## AlAsO4 in P3121
evGW0 from r2SCAN results
smallest direct gap from eigenvalue self-consistent GW0: 8.52 eV

## SrFe2Sb2O8 in P21/c
r2SCAN+U results
net magnetic moment μ: 0.00 μB per atom

## Cu2ZnSiTe2Se2 in C2
HSE06+D3 results
net magnetic moment μ: 0.00 μB per atom

## HfTi3N in Pmn21, (001) surface
RPBE results
adsorption energy of CO calculated with the RPBE functional: -3.03 eV